DFT results

orthorhombic Sc$_{5}$Zr$_{5}$Ge$_{6}$ (#38) by r2SCAN meta-GGA → K$_{0}$ 111 GPa
orthorhombic ZrCuInGa (#47) by r2SCAN meta-GGA → average Bader volume of Zr 15.2 Å³, average Bader volume of Cu 16.3 Å³, average Bader volume of In 20.3 Å³, average Bader volume of Ga 18.9 Å³
Mn4GaGeC2 (P-6m2) by r2SCAN meta-GGA → ε$_{2}$ at 0.5 eV excluding the intraband (Drude) term 44, ε$_{2}$ at 0.75 eV excluding the intraband (Drude) term 36, ε$_{2}$ at 1 eV excluding the intraband (Drude) term 31, ε$_{2}$ at 1.25 eV excluding the intraband (Drude) term 26, ε$_{2}$ at 1.5 eV excluding the intraband (Drude) term 27, ε$_{2}$ at 2 eV excluding the intraband (Drude) term 25
tetragonal Ti$_{3}$Ru$_{4}$Zn (#123) by r2SCAN meta-GGA → ε$_{2}$ at 3 eV excluding the intraband (Drude) term 29, ε$_{2}$ at 5 eV excluding the intraband (Drude) term 12
KEu(NH2)3 (P21/c) by r2SCAN meta-GGA → total magnetic moment per atom 0.63 μB per atom
monoclinic Sr$_{3}$Ag$_{4}$Ga$_{2}$ (#12) by r2SCAN meta-GGA → bandwidth of hyperbolic dispersion 0.00 eV, ⟨ε$_{2}$^inter⟩ (800–2500 nm) 41
alpha-Li$_{5}$AlO$_{4}$ by r2SCAN meta-GGA → 44 component of the elastic stiffness tensor in Voigt notation 64.2 GPa, 55 component of the elastic stiffness tensor in Voigt notation 66.6 GPa, 66 component of the elastic stiffness tensor in Voigt notation 69.3 GPa
rhombohedral V$_{2}$CTe$_{2}$ (#166) by r²SCAN+rVV10 → Re(ε) at 633 nm 7.6, imaginary part of the dielectric function at 633 nm 22
monoclinic Y$_{6}$GaTe$_{3}$Se$_{2}$ (#12) by r²SCAN+rVV10 → formation enthalpy -1.66 eV/atom
rhombohedral BaReCl$_{6}$ (#148) by r²SCAN+rVV10 → hull distance 23 meV per atom, atomization energy per atom 3.94 eV/atom, ρ$_{calc}$ 4.02 g/cm^3, ΔE$_{f}$ with SOC -1.665 eV/atom
tetragonal LaCu$_{9}$Sn$_{4}$ (#140) by r2SCAN meta-GGA → product of resistivity and electron mean free path along the least favourable axis 36.2 ×10⁻¹⁶ Ω m²
Ba2PdCuAl4 (Amm2) by r2SCAN meta-GGA → Re(ε) at 633 nm -0.86, imaginary part of the dielectric function at 633 nm 11